Calculated properties

| Compound | Space group | Case | Functional | Remark | Result |
|---|---|---|---|---|---|
| cubic C | Fd-3m, no. 227 | V_C, charge -1, spin 3/2, about Td symmetry, nucleus: C with 4 C at 1.50 to 1.55 Å, 1.5 Å from the atom with the most spin, mean of 12 alike | PBEsol on HSE06 geometries | - | isotropic ¹³C hyperfine coupling constant -4.35 MHz; dipolar part of the ¹³C hyperfine interaction, (A∥ − A_iso)/2 0.79 MHz; integrated spin magnetization in the atom's Voronoi volume 0.008 electrons |
| 4H-SiC | - | F_C-V_C, 4H polytype, charge 0, spin 1/2, on the quasi-cubic site of C and the quasi-cubic site of C, about C1 symmetry, nucleus: C with 4 Si at 1.86 to 1.89 Å, 1.86 Å from the atom with the most spin | DFT-HSE06 | - | isotropic ¹³C hyperfine coupling constant 4.04 MHz; dipolar part of the ¹³C hyperfine interaction, (A∥ − A_iso)/2 3.19 MHz; integrated spin magnetization in the atom's Voronoi volume 0.034 electrons; Ns↑ − Ns↓ in the atom's PAW sphere 0.001 electrons; p-orbital spin population in the atom's PAW sphere 0.009 electrons |
| alpha-quartz SiO2 | P3221, no. 154 | C_O-N_O, charge 0, spin 1/2, about C1 symmetry, nucleus: C with 1 N at 1.45 Å and 2 Si at 1.86 to 1.87 Å, part of the defect and with the most spin | r²SCAN on HSE06 geometries | in a test radical the isotropic part was over 25% off the all-electron value | isotropic ¹³C hyperfine coupling constant 119 MHz; dipolar part of the ¹³C hyperfine interaction, (A∥ − A_iso)/2 64.4 MHz |